Calculated properties

Compound & Symmetry & System & Method & Remark & Formation energy [eV per atom] \\
\hline
Cs4MgCdSn2 & Cm & - & TM & doubtful: it includes the strain energy of another functional's geometry & -0.2 \\
Al$_2$NiPt$_4$Ru$_3$ & Amm2 & - & r2SCAN & doubtful: it includes the strain energy of another functional's geometry & -0.4 \\
CoFeZr$_4$ & I422 & - & WC & doubtful: it includes the strain energy of another functional's geometry & -0.2 \\
BaGa$_2$O$_6$Sn & P4/mmm & - & optB88-vdW & doubtful: it includes the strain energy of another functional's geometry & -1.8 \\
SnCd3STe3 & P3m1 & - & PBEsol & - & -0.3 \\
Cr8Pt & I4/mmm & - & LDA & doubtful: it includes the strain energy of another functional's geometry & 0.1 \\
IrV$_2$ & I4/mmm & - & r2SCAN & - & -0.4 \\
Ni$_3$Pt & I4/mmm & spins ferromagnetic & SCAN+rVV10 & doubtful: it includes the strain energy of another functional's geometry & -0.1 \\
MoPtS$_6$V & Cm & - & r2SCAN+rVV10 & - & -0.8 \\
As$_2$BaTi & Cmcm & - & MACE-MPA-0+D3(BJ) (machine-learned potential) & - & -0.9 \\
Ga$_3$La$_2$Pd$_4$Si & P$\bar{4}$m2 & - & SevenNet-0 (machine-learned potential) & - & -0.8 \\
CuMg$_8$Pd$_2$Pt$_4$Zn & P2/m & - & LDA & doubtful: it includes the strain energy of another functional's geometry & -0.7 \\
Ag$_2$CdGeSe$_2$Te$_2$ & Fmm2 & - & SCAN & doubtful: it includes the strain energy of another functional's geometry & -0.2 \\
Cr$_2$GaO$_6$V & R3 & - & r2SCAN & not the ground state & -2.4 \\
NaO$_{12}$Sr$_4$Ta$_3$ & Im$\bar{3}$m & - & PBEsol & - & -2.9 \\
LiCu3 & Pm-3m & - & PBEsol & - & 0.0 \\